Calculated properties

[CCSD(T)//ωB97X-D3(BJ)] gaseous AlH2(OH), name: dihydrido(hydroxo)aluminium (remark: not checked against measurements): first vertical ionization energy = 11.27 eV, adiabatic ionization energy = 10.45 eV